First-principles data

- Y3Ni [Pnma]: DFT (r2SCAN) highest magnetic moment on any atom 0.08 Bohr magnetons, μ_0M 0.08 T, magnitude of the spin polarization at the Fermi level 3 %, E(lowest non-FM order) − E(FM) 7 meV per magnetic atom